First-principles data

r2SCAN+rVV10 gives a shorted capacitor of polar (Pca21) HfO2 (001) between Mo(110) electrodes (8 cation planes thick, bcc Mo strained to fit the film, abrupt single-domain model, polarization counted from cubic fluorite, with 1/2 H added for each outermost cation at its top interface, polarized toward the top interface, at the interface that the polarization points toward) (remark: not checked against measurements) an areal density of H(film)–Mo(electrode) contacts of 6.4 per nm², a shortest H(film)–Mo(electrode) distance of 1.78 Å, an avg. contact length, film H to electrode Mo of 1.91 Å, an areal density of O(film)–Mo(electrode) contacts of 8.9 per nm², a shortest O(film)–Mo(electrode) distance of 2.07 Å and an avg. contact length, film O to electrode Mo of 2.16 Å.